(210)-oriented Ta3Ge surface (space group Pnma) by r2SCAN => surface energy σ 2.47 J m-2
ordered Sn0.75Ge0.25S2 (space group P-3m1) by HSE06+D3 => E_form -0.45 eV per atom
Sr4CrTiV2O12 (space group Cmmm) by r2SCAN+U => calculated density 5.36 g cm⁻³
(001)-oriented MgVO2 surface (space group P4/mmm) by r2SCAN+U (remark: may be polar) => surface energy σ 1.34 J m-2
HfGeO4 (space group I41/a) by a fit to the RPA's screening (on r2SCAN's bands) => inverse screening length 1.52 Å⁻¹
C15 YFe2 (space group Fd-3m) by PBEsol => phonon-limited electrical resistivity at room temperature in the lowest-resistivity direction 26.31 μΩ·cm, average transport spin polarization P (phonon scattering only) 0.00 %, unsigned mean current spin polarisation with phonon scattering alone 0.00 %, largest phonon-limited transport spin polarisation along any direction 0.00 %
Mg2Au (space group P6222), (0001) surface by r2SCAN => surface energy σ 0.66 J m-2
Zr5Al2B8 (space group P-6m2) by r2SCAN => magnetic moment per atom 0.00 Bohr magnetons per atom